DFT results

At the PBEsol level, Pd diffusion along the Σ5 (310)[001] symmetric tilt grain boundary in fcc Au (remark: the same calculation in r2SCAN missed its lab check; may depend on the cell's width) shows a segregation energy, E_seg, with respect to the most stable bulk site in Au (negative for attraction) of 0.03 eV.